Simulation summary

1. non-crystalline In–Ga–Zn oxide with [In]:[Ga]:[Zn] = 10:1:1, In atom (bonded to 5 O; 2.83 Å from the defect) at an O vacancy holding one H (charge -1; as H on metal; the missing O was bonded to 2 In and 1 Ga; nearest metals Ga at 2.0 Å, In at 2.7 Å, In at 3.0 Å, In at 3.1 Å and In at 3.4 Å): HSE06 on r2SCAN geometries (remark: such values missed their lab check, which had only other elements; a learned potential made the glass; it may ionize in a larger cell; metals trap two of the electrons, and in HSE06 such forms are almost never as stable as charge +1; includes a lasting rearrangement of the glass) ¹¹⁵In C_Q -194 MHz
2. amorphous In-Ga oxide (In:Ga = 1:2), In atom (bonded to 5 O and 1 H; to 6 O without the defect; 2.08 Å from the defect) at an O vacancy holding two H (charge +2; as one H on metal and a hydroxyl; the missing O was bonded to 1 In and 2 Ga; nearest metals Ga at 1.8 Å, In at 2.1 Å, Ga at 2.2 Å, In at 3.3 Å and Ga at 3.6 Å): LAK on r2SCAN geometries (remark: such values missed their lab check, which had only other elements; a learned potential made the glass; the structure isn't a minimum in HSE06) ¹¹⁵In C_Q 374 MHz
3. non-crystalline In–Ga–Zn oxide with [In]:[Ga]:[Zn] = 1:3:2, In atom (bonded to 4 O and 1 H; to 5 O without the defect; 2.06 Å from the defect) at interstitial H (charge -1; as H on metal; nearest metals Zn at 1.6 Å, In at 2.1 Å, Ga at 2.4 Å, Ga at 3.1 Å and Ga at 3.2 Å): LAK on r2SCAN geometries (remark: such values missed their lab check, which had only other elements; a learned potential made the glass; usually not the lowest form at this charge; includes a lasting rearrangement of the glass) ¹¹⁵In C_Q -207 MHz
4. non-crystalline In–Ga–Zn oxide with [In]:[Ga]:[Zn] = 2:2:1, In atom (bonded to 6 O at 2.11 to 2.27 Å), undefected host, quenched structure no. 5: LAK on r2SCAN geometries (remark: such values missed their lab check, which had only other elements; a learned potential made the glass) ¹¹⁵In C_Q -129 MHz
5. underdense amorphous InGaZnO<sub>4</sub> of density 5.24 g/cm³, In atom (bonded to 5 O; 3.74 Å from the defect) at an O vacancy (charge 0; the missing O was bonded to 2 Ga and 1 Zn; nearest metals Ga at 1.6 Å, Ga at 1.7 Å, Zn at 2.6 Å, Ga at 3.3 Å and Zn at 3.5 Å): LAK on r2SCAN geometries (remark: such values missed their lab check, which had only other elements; a learned potential made the glass) ¹¹⁵In C_Q -335 MHz
6. non-crystalline In–Ga–Zn oxide with [In]:[Ga]:[Zn] = 5:1:3, In atom (bonded to 5 O; to 6 O without the defect; 2.34 Å from the defect) at an O vacancy (charge 0; the missing O was bonded to 4 In; nearest metals In at 1.8 Å, In at 2.2 Å, In at 2.3 Å, In at 2.5 Å and In at 3.7 Å): LAK on r2SCAN geometries (remark: such values missed their lab check, which had only other elements; a learned potential made the glass) ¹¹⁵In C_Q 283 MHz
7. non-crystalline In–Ga–Zn oxide with [In]:[Ga]:[Zn] = 1:3:6, In atom (neighbours O at 2.06, 2.12, 2.14, 2.14 and 2.19 Å; nearest metal Zn at 3.13 Å; 2.67 Å from the defect) at an O vacancy (charge +2; the missing O was bonded to 2 In, 1 Ga and 1 Zn; nearest metals In at 2.0 Å, Zn at 2.2 Å, Ga at 2.3 Å, In at 2.7 Å and Zn at 3.3 Å): HSE06 on r2SCAN geometries (remark: such values missed their lab check, which had only other elements; a learned potential made the glass; includes a lasting rearrangement of the glass; the sign means little, as η is near 1) ¹¹⁵In C_Q -260 MHz, EFG asymmetry parameter η 0.93
8. non-crystalline In–Ga–Zn oxide with [In]:[Ga]:[Zn] = 4:2:3, In atom (bonded to 5 O and 1 H; to 6 O without the defect; 2.27 Å from the defect) at an O vacancy holding one H (charge -1; as H on metal; the missing O was bonded to 3 In and 1 Zn; nearest metals In at 2.2 Å, In at 2.2 Å, Zn at 2.3 Å, In at 2.3 Å and Ga at 3.2 Å): LAK on r2SCAN geometries (remark: such values missed their lab check, which had only other elements; a learned potential made the glass; it may ionize in a larger cell; metals trap two of the electrons, and in HSE06 such forms are almost never as stable as charge +1; the sign means little, as η is near 1) ¹¹⁵In C_Q -144 MHz
9. non-crystalline In–Ga–Zn oxide with [In]:[Ga]:[Zn] = 2:1:1, In atom (bonded to 5 O; 3.00 Å from the defect) at interstitial H (charge -1; as a hydroxyl; nearest metals In at 2.5 Å, Zn at 2.6 Å, Ga at 2.6 Å, In at 2.6 Å and In at 3.0 Å): r²SCAN (remark: such values missed their lab check, which had only other elements; a learned potential made the glass; it may ionize in a larger cell; metals trap two of the electrons, and in HSE06 such forms are almost never as stable as charge +1; includes a lasting rearrangement of the glass) ¹¹⁵In C_Q -147 MHz, EFG asymmetry parameter η 0.67
10. non-crystalline In–Ga–Zn oxide with [In]:[Ga]:[Zn] = 3:2:1, In atom (bonded to 5 O; to 6 O without the defect; 3.69 Å from the defect) at interstitial H (charge -1; as a hydroxyl; nearest metals Zn at 2.6 Å, Ga at 2.6 Å, In at 2.8 Å, Ga at 2.9 Å and Zn at 3.3 Å): LAK on r2SCAN geometries (remark: such values missed their lab check, which had only other elements; a learned potential made the glass; metals trap two of the electrons, and in HSE06 such forms are almost never as stable as charge +1; includes a lasting rearrangement of the glass) ¹¹⁵In C_Q 338 MHz
11. amorphous oxide of In and Ga in the atomic ratio 3:1, In atom (bonded to 5 O; to 6 O without the defect; 3.18 Å from the defect) at interstitial H (charge +1; as a hydroxyl; nearest metals Ga at 2.5 Å, In at 2.7 Å, Ga at 2.9 Å, Ga at 3.2 Å and In at 3.2 Å): HSE06 on r2SCAN geometries (remark: such values missed their lab check, which had only other elements; a learned potential made the glass) ¹¹⁵In C_Q -209 MHz
12. non-crystalline In–Ga–Zn oxide with [In]:[Ga]:[Zn] = 5:1:6, In atom (bonded to 6 O at 2.07 to 2.63 Å), undefected host, quenched structure no. 3: HSE06 on r2SCAN geometries (remark: such values missed their lab check, which had only other elements; a learned potential made the glass) ¹¹⁵In C_Q -334 MHz
13. amorphous In-Ga-Zn oxide (In:Ga:Zn = 3:1:2), In atom (bonded to 6 O; 3.99 Å from the defect) at an O vacancy holding one H (charge -1; as H on metal; the missing O was bonded to 3 In and 1 Zn; nearest metals Zn at 1.7 Å, In at 2.1 Å, In at 2.4 Å, In at 2.5 Å and In at 3.5 Å): HSE06 on r2SCAN geometries (remark: such values missed their lab check, which had only other elements; a learned potential made the glass; it may ionize in a larger cell; metals trap two of the electrons, and in HSE06 such forms are almost never as stable as charge +1) ¹¹⁵In C_Q 62 MHz
14. amorphous oxide of In and Ga in the atomic ratio 1:1, In atom (bonded to 5 O; to 6 O without the defect; 2.68 Å from the defect) at an O vacancy (charge +2; the missing O was bonded to 4 In; nearest metals In at 2.1 Å, In at 2.2 Å, In at 2.5 Å, In at 2.7 Å and Ga at 3.7 Å): HSE06 on r2SCAN geometries (remark: such values missed their lab check, which had only other elements; a learned potential made the glass) ¹¹⁵In C_Q -172 MHz
15. non-crystalline In–Ga–Zn oxide with [In]:[Ga]:[Zn] = 4:1:1, In atom (bonded to 6 O; 3.92 Å from the defect) at an O vacancy (charge 0; the missing O was bonded to 4 In; nearest metals In at 1.6 Å, In at 2.0 Å, In at 2.2 Å, In at 2.6 Å and Ga at 3.7 Å): r²SCAN (remark: such values missed their lab check, which had only other elements; a learned potential made the glass; it may ionize in a larger cell) ¹¹⁵In C_Q 262 MHz, EFG asymmetry parameter η 0.50
16. non-crystalline In–Ga–Zn oxide with [In]:[Ga]:[Zn] = 2:1:2, In atom (bonded to 5 O; 3.25 Å from the defect) at interstitial H (charge -1; as a hydroxyl; nearest metals Zn at 2.3 Å, Zn at 2.4 Å, In at 2.5 Å, In at 2.7 Å and In at 3.3 Å): r²SCAN (remark: such values missed their lab check, which had only other elements; a learned potential made the glass; metals trap two of the electrons, and in HSE06 such forms are almost never as stable as charge +1; includes a lasting rearrangement of the glass) ¹¹⁵In C_Q -180 MHz, EFG asymmetry parameter η 0.81